compound	symmetry	case	method	remark	result
NpIr2	R-3m	-	DFT-LDA	-	magnetic moment 0.0 μ_B/atom
LuMn$_2$Sn$_2$	I4/mmm	under biaxial strain of -3% in the (100) plane	PBEsol+DMFT	not the ground state	maximum long-time d-shell magnetic moment in the paramagnetic phase 2.988 μB; maximum short-time (τ = 0) d-shell moment 3.268 μB
RbCd$_2$Zn$_2$As$_3$	P-4m2	-	GGA-PBEsol	-	atomic volume 24 Å^3/atom
LuMn2Si2	I4/mmm	-	vdW-DF2	-	density of states N(E) averaged over approximately E$_F$ ± 0.2 eV 0.572 states/eV per atom; spin polarization near the Fermi level -6.56 %; maximum local spin moment 1.998 μB
C6H4S4	P-1	at 4.5 GPa	MVS	-	calculated E$_g$ 1.5 eV
Mg$_3$CdZn$_3$O$_7$	R3m	-	r2SCAN meta-GGA	-	unit-cell edge length a 3.260 Å; length of lattice vector c 56.70 Å; density ρ 4.710 g/cm³; average distance from each atom to its closest neighbor 1.979 Å; min. O–1NN distance 1.948 Å; longest center-to-vertex distance in the O coordination polyhedron 2.213 Å
Al4As3N	Pm-3m	-	r2SCAN meta-GGA	-	calculated E$_g$ 0.0 eV
C$_6$H$_4$BrNO	P2$_1$/c	under an applied pressure of 4 GPa	HSE06+D3	-	calculated E$_g$ 3.9 eV